Within DFT (r2SCAN), La4CuIn3 (Pmm2) (-0.5% uniaxial strain along [010]) is found to have a d_max from La to its first coordination shell of 3.984 Å and a mean lateral strain ε_lat of 0.181 %.
Within DFT (PBEsol), LaMn2Ge2N (Cmmm) (+2% biaxial strain in the (001) plane) is found to have a d_max from La to its first coordination shell of 3.402 Å and an εzz (z normal to the (001) plane) of -1.259 %.